Crystal & Space group & Case & Theory & Remark & DOS near E$_F$ (about ±0.4 eV) [states/eV per atom] \\
\hline
In$_5$Al$_2$N$_3$As$_4$ & R3m, No. 160 & Sn$_\text{In}$ (site 5 of 5), 1 in 15 & optB88-vdW & - & 0.077 \\
Ge$_6$Si$_5$C & Pm, No. 6 & - & LDA & - & 0.076 \\
BaIr2Ga9 & P6/mmm & - & MS-B86bl & - & 0.198 \\
Zr$_4$BN$_2$ & P2$_1$/m, No. 11 & V$_\text{N}$[0], 28-atom cell & GGA-PBEsol & doubtful: it relaxed to a cell whose proportions differ from the given one's by over 8% & 0.490 \\
La$_2$Zn$_4$GaAl$_3$ & P$\bar{4}$m2, No. 115 & V$_\text{La}$[0], 30-atom cell & HSE & - & 0.288 \\
NiCu$_5$Al$_4$ & P3m1, No. 156 & - & r²SCAN & doubtful: the cells may be in different spin or electronic states, so their differences needn't come from the stated change & 0.463 \\
Ag$_3$Zn$_2$F$_8$ & C2/m, No. 12 & - & WC & - & 0.407 \\
Ca$_2$Zn$_3$Ga$_4$Al & P$\bar{4}$m2, No. 115 & Ni$_\text{Al}$, 1 in 4 & HSE & - & 0.269 \\
Sn$_7$Ge$_2$Si$_5$ & R3m, No. 160 & Al$_\text{Ge}$ (next to 1 Si and 3 Sn), 1 in 6 & HSE & - & 0.086 \\
CaTi$_2$Ir$_2$ & I4/mmm, No. 139 & - & GGA-PBEsol & - & 0.723 \\
Zr$_2$Ti$_2$GeSi & P4mm, No. 99 & Ti$_\text{Zr}$[0] (next to 1 Ge and 4 Si), 24-atom cell & optB86b-vdW & - & 0.867 \\
Y2ZrPd9 & P4/mmm & Pt substituting for Pd (site 4 of 4), 1 in 18 & rev-vdW-DF2 & - & 0.480 \\